Simulation summary

Crystal	Space group	System	Functional	Density of states within about 0.4 eV of the Fermi level [states/eV per atom]	Spin polarisation near the Fermi level [%]	Net spin moment of the cell [μB]	Largest spin moment on one atom [μB]
Fe4RhPt	F-43m	neutral Rh vacancy (V_Rh), 24 atoms/cell	r²SCAN	0.573	-50.84	48.73	2.927